At the PBEsol level, the Al-Sc-Zr compound Al2Sc2Zr in I4/mmm, No. 139 shows an incompressibility of 78 GPa.